First-principles data

MoO₂I₂* dissociation to MoO₂I* + I* on Al/Mo(110) with 14.3 Al atoms/nm², 1.12 nm² cell | harmonic transition-state theory on RPBE//rev-vdW-DF2 (remark: may be too fast, as any rise to the separated fragments isn't counted) | log10 of the reactive sticking probability at 300 °C 0.0
the reaction Ru(CH2CHCHCH2)(CO)3* → Ru(CH2CHCHCH)(CO)3* + H* on Ru(0001) precovered with 7.5 NH per nm², 1.59 nm² cell | harmonic transition-state theory on optB88-vdW//rev-vdW-DF2 (remark: the same calculation in rev-vdW-DF2 missed its lab check on clean surfaces' barriers; the layer has a lower arrangement that the search missed; may be too fast, as any rise to the separated fragments isn't counted) | log10 γ (reaction probability per gas-phase collision with the surface, no blocking by the layer, 300 °C) 0.0